First-principles data

SiO₂ on (001)-oriented Si (structure model 3), Si dangling bond (backed by three Si, a model of the Pb1 centre) near the interface, 1.0 Å into the Si from interface 1, total charge 0, reaction: Si-H → H in one of that atom's back bonds | HSE06 (remark: one path at one site in one model; this method missed its lab check) | forward barrier 1.94 eV | reverse barrier 0.05 eV | reaction energy (final less initial state) 1.89 eV